Calculated properties

Task: estimate the r²SCAN result for Cd5S3Te2 [Imm2] ((010)-plane biaxial strain: +1.5%) (remark: doubtful: two programs disagree under PBEsol).
Answer: energy relative to the unstrained cell 2.820 meV/atom